Formula & Symmetry & System & Method & Result \\
\hline
tetragonal BaPbHfNbO$_{6}$ & P4/nmm & - & r2SCAN & energy relative to the F-43m order 2.639 meV/atom \\
rhombohedral SrLu$_{2}$HfO$_{6}$ & R$\bar{3}$ & on the lattice of SrLa2HfO6 & DD-RSH-CAM & computed smallest direct gap 6.163 eV \\